Calculated properties

compound, symmetry, system, theory, remark, result
bare Mo(110) slab, -, "reaction MoO2Cl2 → MoOCl2* + O* at a full inhibitor layer of methanethiol (bound by MeSH → CH3S* + ½ H2; 7.8 per nm²), less one molecule per cell,, in-plane cell area 1.54 nm², pressure of the gas 10 Pa", transition-state theory on rev-vdW-DF2//r2SCAN+rVV10, "not checked against measurements; a higher saddle may lie on the way; the inhibitors move aside, over an unknown barrier; the product can fall back, so it assumes a further step that takes 1 s; with estimated vibrations", "log10 of net reaction events per site per second at 250 °C, disregarding competing reactions 2.7; log10 of net reaction events per site per second at 400 °C, disregarding competing reactions 2.1; log10 of net reaction events per site per second at 550 °C, disregarding competing reactions 0.1"
amorphous InGaZnO4 (a-InGaZnO4), -, "In atom (with a share of the trapped electrons; neighbours O at 2.06, 2.20 and 2.25 Å; nearest metal Zn at 2.48 Å; 4.01 Å from the defect) at interstitial H (charge -1; as a hydroxyl; nearest metals Zn at 2.2 Å, Zn at 2.4 Å, In at 2.8 Å, Ga at 2.9 Å and Zn at 3.1 Å)", HSE06 ΔSCF on r2SCAN geometries, "not checked against measurements; a learned potential made the glass; metals trap two of the electrons, and in HSE06 such forms are almost never as stable as charge +1; includes a lasting rearrangement of the glass; without the cell's charged background, about 0.2 eV higher per unit of positive charge", core-electron binding energy shift ΔCEBE of In 3d from the In mean in the defect-free film -0.60 eV
4H-SiC, P63mc, "interstitial N, net spin 1 μB at charge 0 and 0 μB at charge -1, in a metastable form at charge 0", HISS + one-dimensional multiphonon theory with HSE06 coupling, "one vibration describes it poorly; such values missed their lab check badly, and real capture can be far faster", "direct multiphonon electron capture cross-section at 300 K, charge state 0 2e-14 cm²"
α-cristobalite SiO2(101) with 4.9 single silanols per nm², -, "etch step (*O)3HfF + H2O(g) → (*O)2HfF(OH)···*OH (H2O adding across the Hf-O back bond; Hf in place of the reacting Si atom), 1.63 nm² cell", RPBE//r2SCAN+rVV10, r2SCAN+rVV10 missed its lab check on barriers, ΔE‡ relative to the adsorbed reactants 0.82 eV; E_TS (relative to separated reactants) 0.30 eV; reverse activation energy 0.11 eV
Si2Cl6 adsorbed on Co/Si-terminated CoSi2(110), -, -, optB88-vdW//rev-vdW-DF2, the same calculation in rev-vdW-DF2 missed its lab check on binding energies, "harmonic-oscillator adsorption free energy at 10 Pa, 200 °C 0.57 eV; harmonic-oscillator adsorption free energy at 10 Pa, 300 °C 0.83 eV; harmonic-oscillator adsorption free energy at 10 Pa, 400 °C 1.08 eV"
gas-phase dissociation MoO(OMe) → Mo(OMe) + O, -, -, ωB97M-V//ωB97X-D3(BJ), not checked against measurements, energy required to break the bond at T = 0 K 6.61 eV
gaseous Sn(O)Me, -, name: methyloxotin, ωB97X-D3(BJ), -, q_Hirshfeld(Sn) 0.44 e; q_Hirshfeld(O) -0.33 e; methyl ligand Hirshfeld charge q(Me) -0.11 e; Hirshfeld N_α − N_β for the Sn atom 0.08; Hirshfeld N_α − N_β for the O atom 0.80; integrated Hirshfeld spin density on the methyl group 0.12
Ru on Si's site in a stack of amorphous SiO2 between Ru(0001) electrodes with 1.1 more O per nm², -, "2.1 Å from the electrode's outer plane at interface 1, at a site bonded to 4 O, 10.5×10¹³ per cm²", HSE, one site in one model; includes another atom's leaving its site; a lower electronic state wasn't used; its own relaxation would lower it; includes a false magnetism of the electrode; far spins add noise; a hybrid's energy for a metal is a doubtful reference; not checked against measurements, formation energy at the electrode's Fermi level (against hcp Ru and Si) 5.15 eV
gaseous Zr(NHMe)(OMe)3, -, name: trimethoxo(methylamido)zirconium, ωB97M-V//ωB97X-D3(BJ), not checked against measurements; the ion is at best metastable, EA_adiab -0.48 eV; vertical detachment energy (VDE) of the anion 0.56 eV
C15 Laves phase BaPd2, Fd-3m, r2SCAN structure, r2SCAN with spin–orbit coupling, -, average carrier speed at the Fermi level 4.56 ×10⁵ m/s
N_O in the TiN(001)/a-ZrO2/TiN(001) stack, -, "d = 2.1 Å from the electrode's outermost plane, interface 1, 1 Ti + 3 Zr coordination, 8.6×10¹³ cm^-2", GGA-PBEsol, one site in one model; includes another atom's leaving its site, Bader electron transfer from the defect to the electrode 0.20; Bader charge of the N atom -1.61 e
"one Bi atom on free-standing monolayer 1T-SnS2 with two S vacancies, one in each face and as close as they can be", -, -, r2SCAN+rVV10, this method missed its lab check, "adsorption energy at the most stable site, relative to the isolated atom (positive = bound) 1.95 eV; transition-state energy for penetration relative to the free atom 0.12 eV; energy change on moving one Bi atom from the bulk to its most stable site 0.60 eV; energy relative to bulk Bi at the transition state for passing through 2.66 eV; lowest-energy-site energy with respect to an adatom on the pristine monolayer -1.21 eV; energy relative to an adatom on the pristine sheet at the transition state for passing through 0.86 eV"